Simulation summary

compound, case, functional, remark, result
a Ge vacancy near the interface of HfO2/SiO2 on Si0.75Ge0.25(001) strained to Si, "3.1 Å into the Si0.75Ge0.25 from interface 4, the lower (001) face of Si0.75Ge0.25 against SiO2, at a site bonded to 2 Ge + 2 Si, Fermi level at the VBM of Si0.75Ge0.25, against Ge", hybrid DFT (HSE06), one site in one model; not converged with the cell's size; not checked against measurements, defect formation energy in charge state +2 3.22 eV; defect formation energy in charge state +1 3.02 eV; defect formation energy in charge state 0 3.05 eV; defect formation energy in charge state -1 3.42 eV; defect formation energy in charge state -2 4.08 eV
CHCHCH* on Pt(111), -, optB88-vdW//rev-vdW-DF2, the same calculation in rev-vdW-DF2 missed its lab check, energy of formation from CH4(g) and H2(g) 2.94 eV
Ga on Hf's site near the interface of amorphous HfO2 on amorphous InGaZnO4, "5.9 Å into the amorphous HfO2 from interface 2, at a site bonded to 7 O, Fermi level at the VBM of amorphous InGaZnO4, against α-Ga and hcp Hf", DFT (r2SCAN), one site in one model; not checked against measurements, defect formation energy in charge state +1 6.37 eV; defect formation energy in charge state 0 7.28 eV; defect formation energy in charge state -1 7.64 eV
interstitial H near the interfaces of ZrO2 on an interfacial SiO2 layer on Si(001), "2.1 Å into the amorphous SiO2 from interface 2, the first interface of SiO2 with ZrO2, bonded to 1 O at charge +1, bonded to 1 Zr at charge -1, Fermi level at the VBM of Si, against H2 molecules", DFT (r2SCAN), one site in one model; not checked against measurements, defect formation energy in charge state +1 0.41 eV; defect formation energy in charge state -1 0.48 eV
V_Si near the SiO2/Si(111) interface, "on the Si side, 1.5 Å from interface 2, site with 4 Si nearest neighbors, Fermi level at the Si valence band maximum, Si reservoir", DFT (r2SCAN), one site in one model; includes a wider rearrangement of the stack; not checked against measurements, defect formation energy in charge state 0 3.29 eV
an O vacancy near the interface of Al2SiO5 on GaN(0001), "3.3 Å into the amorphous Al2SiO5 from interface 2, the N face, (000-1), of GaN against Al2SiO5, at a site bonded to 1 Al + 1 Si, Fermi level at the VBM of GaN, against O2 molecules", hybrid DFT (HSE06), one site in one model; a nearby site is lower; a lower state of another sort isn't counted; includes a wider rearrangement of the stack; a lower structure may be missing; not checked against measurements, defect formation energy in charge state +2 0.44 eV
substitutional In on an Al site near the amorphous Al2O3/amorphous InGaZn4O7 interface, "1.7 Å into the amorphous Al2O3 from interface 2, at a site bonded to 5 O, Fermi level at the VBM of amorphous InGaZn4O7, against tetragonal In and fcc Al", DFT (r2SCAN), one site in one model; not checked against measurements, defect formation energy in charge state 0 3.98 eV
Rh(CF3C(O)CC(CF3)O)(CO)2 adsorbed on the Rh(100) surface, -, optB88-vdW//rev-vdW-DF2, the same calculation in rev-vdW-DF2 missed its lab check, "E_form (ref. Rh(s), CH4(g), H2O(g), HF(g), H2(g)) 10.22 eV"
In on Hf's site near the interface of amorphous HfO2 on amorphous In3GaZn2O8, "0.0 Å into the amorphous In3GaZn2O8 from interface 1, at a site bonded to 6 O, Fermi level at the VBM of amorphous In3GaZn2O8, against tetragonal In and hcp Hf", HISS, one site in one model; a hybrid's energy for a metal is a doubtful reference; not checked against measurements, defect formation energy in charge state +1 5.82 eV; defect formation energy in charge state 0 7.94 eV; defect formation energy in charge state -1 9.07 eV
cyclo[CCHCHCHCH] adsorbed on Si-terminated MnP-type RhSi(011) (axes b < a < c) precovered with 15.2 Si per nm², 1.58 nm² cell, RPBE//rev-vdW-DF2, the same calculation in rev-vdW-DF2 missed its lab check on clean surfaces, energy of formation from CH4(g) and H2(g) 6.52 eV; change in adsorption energy relative to the clean surface (positive = weaker binding) -0.54 eV
atomic H adsorbed on Si-terminated C54-TiSi2(111) precovered with 5.9 I per nm², surface cell area 1.36 nm², rev-vdW-DF2, this method missed its lab check on clean surfaces; the surface itself rearranges; the layer has a lower arrangement that the search missed, formation energy relative to H2(g) -0.24 eV; change in adsorption energy relative to the clean surface (positive = weaker binding) 0.02 eV
oxygen vacancy (V_O) close to the interface between amorphous La2O3 and amorphous HfO2, "2.3 Å from interface 1 on the amorphous La2O3 side, bonded to 4 La atoms, EF at the valence-band top of amorphous La2O3, relative to molecular O2", DFT (r2SCAN), one site in one model; a lower electronic state wasn't relaxed; not checked against measurements, defect formation energy in charge state 0 6.13 eV